{"compound": "Ru2NiAl4", "space_group": "R-3m", "method": "HSE06", "theoretical band gap [eV]": 0.0}
{"compound": "Sc2Se3", "space_group": "R-3", "method": "HSE06", "theoretical band gap [eV]": 1.9, "experiment": "Sc2Se3 (Fddd): band gap = 2.13 eV"}
{"compound": "NaCaLuH6", "space_group": "#174", "method": "PBEsol", "hole mass (harmonic mean over directions) [m_e]": 1.412, "shear modulus (Hill average) [GPa]": 39.55, "Young's modulus (Hill average) [GPa]": 95.05, "elastic constant C11 [GPa]": 97.10, "elastic constant C12 [GPa]": 27.38}
{"compound": "Pb2FeTaO6", "space_group": "#123", "system": "-3.6% biaxial strain in the (110) plane, other dimensions held", "method": "PBEsol", "remark": "not the ground state; doubtful", "energy relative to the unstrained cell [meV/atom]": 31.96, "mean in-plane stress, positive in tension [GPa]": -12.44}
{"compound": "Ag4CuIn3", "space_group": "P3m1", "method": "MACE-MPA-0 (machine-learned potential)", "volume [Å³ per atom]": 20}
{"compound": "Co4PtRh3", "space_group": "R3m", "system": "at 10 GPa", "method": "PBEsol+DMFT", "largest lasting moment of a d shell in the paramagnet [μB]": 0.930, "largest instantaneous moment of a d shell [μB]": 1.674, "mass enhancement of the quasiparticles": 2.037}
{"compound": "BaAl2ZrO6", "space_group": "#155", "method": "PBEsol", "hole mass (harmonic mean over directions) [m_e]": 1.027}
{"compound": "AgIn2BiSe2", "space_group": "#119", "method": "PBEsol", "shear modulus (Hill average) [GPa]": 13.01, "Young's modulus (Hill average) [GPa]": 35.64, "elastic constant C11 [GPa]": 69.95, "elastic constant C12 [GPa]": 30.69, "elastic constant C13 [GPa]": 39.88, "elastic constant C33 [GPa]": 52.73}
{"compound": "Li9Mg2CdO3", "space_group": "#164", "method": "PBEsol", "volume [Å³ per atom]": 13}
{"compound": "Pb6SiO8", "space_group": "#216", "method": "HSE06", "theoretical smallest direct gap [eV]": 3.477}
{"compound": "Sr2LaTaO6", "space_group": "#148", "method": "PBEsol", "elastic constant C33 [GPa]": 184.3, "elastic constant C44 [GPa]": 38.62, "Poisson's ratio (Hill average)": 0.335, "longitudinal speed of sound in a polycrystal [km/s]": 5.425, "transverse speed of sound in a polycrystal [km/s]": 2.705, "elastic Debye temperature [K]": 366.1}
{"compound": "HfMnIrRh", "space_group": "#216", "method": "PBEsol", "bulk modulus [GPa]": 212}
{"compound": "CsBrCl2", "space_group": "#194", "system": "+2% biaxial strain in the (0001) plane", "method": "r²SCAN", "mean electron effective mass [electron masses]": 2.38}
{"compound": "AsGaO3", "space_group": "P4mm", "method": "TASK", "hole mass (harmonic mean over directions) [m_e]": 0.977}
{"compound": "aluminate sodalite Sr4Al6O12S", "method": "PBEsol+D3(BJ)", "formation energy [eV per atom]": -3.1}
{"compound": "MnSeO4", "space_group": "#63", "system": "-0.75% biaxial strain in the (001) plane", "method": "r²SCAN", "lattice constant a [Å]": 5.532, "lattice constant b [Å]": 8.289, "lattice constant c [Å]": 6.832, "density [g/cm³]": 4.196, "mean distance to the nearest neighbour [Å]": 1.726, "shortest distance from O to its first shell of neighbours [Å]": 1.638, "experiment": "unstrained MnSeO4 (α, NiSO4 type, Cmcm): density = 4.175 g/cm³ (X-ray density)"}
{"compound": "CrSiO3", "space_group": "Pmma", "system": "spins parallel", "method": "HSE06", "net magnetic moment [μB per atom]": 0.8}
{"compound": "Ni2In-type SrF2", "space_group": "P63/mmc", "system": "at 12 GPa", "method": "r2SCAN-L", "onset of strong absorption (10 per μm) [eV]": 8.135, "reflectance at 589 nm [%]": 5.657, "refractive index at 589 nm": 1.624, "extinction coefficient at 589 nm": 0.000, "refractive index at 193 nm": 1.769, "extinction coefficient at 193 nm": 0.000, "experiment": "SrF2 (Fm-3m) at ambient pressure: refractive index = 1.433 (at 1050 nm)"}
{"compound": "ZrAuIn", "space_group": "F-43m", "method": "r²SCAN", "theoretical band gap [eV]": 0.6}
{"compound": "PtS2F2", "space_group": "C2/m", "method": "HSE06", "density of states within about 0.2 eV of the Fermi level [states/eV per atom]": 0.269}
{"compound": "CsKInBi", "space_group": "#160", "method": "r²SCAN", "lowest optical phonon at the zone centre (negative if imaginary) [cm⁻¹]": 46.33}
{"compound": "Si2Te3", "space_group": "P-31m", "method": "SCAN", "density of states within about 0.2 eV of the Fermi level [states/eV per atom]": 0.352}
{"compound": "NaCu2VS4", "space_group": "#111", "system": "on the lattice of NaCu2VSe4", "method": "r²SCAN", "remark": "doubtful", "hole mass (harmonic mean over directions) [m_e]": 0.890}
{"compound": "Ge2Bi2S5", "system": "sheet, on the lattice of Ge2Bi2Se5", "method": "r²SCAN", "mean electron effective mass [electron masses]": 0.16}
{"compound": "BaPtTeS6", "space_group": "P-31c", "method": "PBEsol", "volume [Å³ per atom]": 26}
{"compound": "AgTiTe2", "space_group": "#8", "method": "MACE-MPA-0 (machine-learned potential)", "formation energy [eV per atom]": -0.5}
{"compound": "Ge4Si7C", "space_group": "#156", "method": "GFN1-xTB (tight binding)", "lowest optical phonon at the zone centre (negative if imaginary) [cm⁻¹]": -42.64}
{"compound": "Zr4S5Se2Te", "space_group": "#156", "system": "at 4 GPa", "method": "LDA", "remark": "doubtful: the average over energy may be far from the value at the Fermi level itself, and can even change the other way", "density of states within about 0.4 eV of the Fermi level [states/eV per atom]": 0.473}
{"compound": "Cu2ZnSnS4", "space_group": "#39", "method": "EV93", "density of states within about 0.4 eV of the Fermi level [states/eV per atom]": 0.256}
{"compound": "TiIr", "space_group": "P4/mmm", "method": "r2SCAN-L", "formation energy [eV per atom]": -0.9}
{"compound": "BaSrP2F10", "space_group": "#44", "method": "PBEsol", "remark": "doubtful: it relaxed to a cell whose proportions differ from the given one's by over 8%", "hole mass (harmonic mean over directions) [m_e]": 1.272}
{"compound": "CaMg5As4", "space_group": "#164", "system": "+2% biaxial strain in the (0001) plane, other dimensions held", "method": "LDA", "mean electron effective mass [electron masses]": 0.37}